| crystal | space group | case | functional | substitution energy [eV] |
|---|---|---|---|---|
| SnSi5C6 | Cm, no. 8 | boron-on-silicon substitution (B_Si) (site 2 of 5), 1 in every 15 substituted | r²SCAN | 2.82 |